Simulation summary

A neutral N vacancy (next to 2 Hf and 4 Ti) in Hf1 N1 Ti1 in Cmmm, no. 65 (24-site supercell) was studied in DFT (PBE), where its mean outward displacement of first-shell atoms from the defect site equals 0.045 Å and its maximum host-atom displacement equals 0.096 Å.
Within PBEsol+D3, a Sb substitutional on Cd in Al1 Cd1 In1 O4 in Imma, no. 74 (sublattice concentration 1/4) is found to have a ΔE_sub of 2.0 eV.
Within DFT (r2SCAN), AgCuAl in I4mm is found to have an average DOS within approximately ±0.2 eV of the Fermi level of 0.212 states/eV per atom and a mean Fermi velocity ⟨v_F⟩ of 11.45 10⁵ m/s.
Within MACE-MPA-0 (machine-learned potential), C1 N1 Ta1 Zr1 in P3m1, no. 156 is found to have a formation energy from the elements of -1.1 eV atom⁻¹.
Within DFT (PBE), a P substitutional on C in C2 Nb1 Ta1 in P-6m2, no. 187 (25% P doping) is found to have a lattice parameter a of 3.150 Å, a unit-cell edge length c of 5.787 Å, an average bond length at the dopant site (6 nearest neighbors) of 2.618 Å and an atomic volume change ΔΩ/Ω_0 of 10.68 %.
Within DFT (r2SCAN), a (111)-oriented surface of Cu3Au-type MnPt3 (thickness t = 4.5 Å) (remark: doubtful) is found to have an average DOS within approximately ±0.2 eV of the Fermi level of 0.739 states/eV per atom.
Within MACE-MPA-0 (machine-learned potential), a 2D form of Cr1 Se5 Ta3 Te3 is found to have a formation energy from the elements of -0.6 eV atom⁻¹.
Within DFT (PBEsol), the (100) surface of GeC3 in Imm2 (4.2 Å film) is found to have an E_vac − E_F of 5.0 eV.
Within PBE+D3(BJ), Li2 Na2 S1 Se3 in P3m1, no. 156 is found to have a theoretical bandgap of 0.5 eV.
Within vdW-DF2, a 2D form of rhombohedral chromium(III) bromide (2-layer-thick film) is found to have an electron affinity of 5.2 eV.
Within rev-vdW-DF2, MnFeSe2 in P-4m2 is found to have an average DOS within approximately ±0.2 eV of the Fermi level of 0.857 states/eV per atom, a mean Fermi velocity ⟨v_F⟩ of 2.411 10⁵ m/s, an electron spin polarization in an energy window around E_F of 7.06 % and a largest local magnetic moment (spin contribution) of 1.689 μ_B.
Within DFT (PBE), Mn1 Zn3 in P4/mmm, no. 123 is found to have an average DOS within approximately ±0.4 eV of the Fermi level of 0.450 states/eV per atom and a largest local magnetic moment (spin contribution) of 2.925 μ_B. Measurements on Mn1 Zn3 (α) find an ordered moment of 2.5 μB (for Mn, neutron diffraction).
Within PET-OMAD-S+D3(BJ) (machine-learned potential), Se1 Te2 in C2, no. 5 (remark: doubtful) is found to have an alloy formation energy referenced to the P3121 phases of tellurium and selenium of -28.85 meV atom⁻¹.
A neutral Ti vacancy in C1 Ru1 Ti1 V1 in P-3m1, no. 164 (32-atom supercell, referenced to the pure elements) was studied in DFT (LDA) (remark: doubtful: it includes the strain energy of another functional's geometry), where its defect formation enthalpy ΔH_f equals 5.5 eV.
The (100) surface of HfO2 in Pca21 (7.8 Å film) was studied in DFT (PBEsol) (remark: doubtful: the cells may differ in a second way, such as a distortion that only some of them made, so their differences needn't come from the stated change), where its surface formation energy equals 1.5 J/m².
B3P2Sb in I-4m2 was studied in DFT (PBEsol), where its lattice parameter a equals 3.353 Å, its unit-cell edge length c equals 14.38 Å, its theoretical density equals 4.439 g/cc, its ⟨d_NN⟩ equals 2.025 Å and its average bond length from Sb to its 4 closest atoms equals 2.202 Å.